Simulation summary

compound	system	method	remark	result
Sc on Hf's site near the interface of amorphous HfO2 on amorphous InGaZn4O7	0.7 Å into the amorphous HfO2 from interface 1, at a site bonded to 5 O	HSE	one site in one model; involves a charge at which the stack's own anions bond to each other; this method missed its lab check	(+1/-1) charge transition level above the VBM of amorphous InGaZn4O7 1.53 eV; trap depth below the conduction band of amorphous InGaZn4O7, +1/-1 transition 0.95 eV; (+1/-1) charge transition level above the VBM of amorphous HfO2 1.25 eV; trap depth below the conduction band of amorphous HfO2, +1/-1 transition 4.30 eV
interstitial N near the interface of amorphous Al2O3 on amorphous InGaZn4O7	1.7 Å into the amorphous InGaZn4O7 from interface 1, bonded to 1 Al + 2 O at charge +3, bonded to 1 O + 3 Zn at charge -1	HSE	one site in one model; one charge is only metastable; the glass itself may hold the carrier; not converged with the cell's size; its depth differs with its charge; this method missed its lab check	(+2/+1) charge transition level above the VBM of amorphous InGaZn4O7 2.77 eV; trap depth below the conduction band of amorphous InGaZn4O7, +2/+1 transition -0.29 eV; (+2/+1) charge transition level above the VBM of amorphous Al2O3 2.57 eV; trap depth below the conduction band of amorphous Al2O3, +2/+1 transition 2.87 eV; (+2/0) charge transition level above the VBM of amorphous InGaZn4O7 2.52 eV; trap depth below the conduction band of amorphous InGaZn4O7, +2/0 transition -0.05 eV